{"compound": "VPtAl", "space_group": "F4̄3m", "method": "r²SCAN+rVV10", "crystallographic density Dx [g/cc]": 9.11, "energy relative to competing phases [meV atom⁻¹]": 204, "atomization energy per atom [eV atom⁻¹]": 5.53}
{"compound": "KZn2As2", "space_group": "P-3m1", "method": "DFT-r2SCAN", "net magnetic moment μ [μB/atom]": 0.0}
{"compound": "TiCu2", "space_group": "I4/mmm", "method": "DFT-r2SCAN", "calculated VBM–CBM gap [eV]": 0.0}
{"compound": "KSr₂Nb₃O₁₀", "space_group": "Amm2", "method": "DFT-r2SCAN", "atomic volume [Å3/atom]": 15}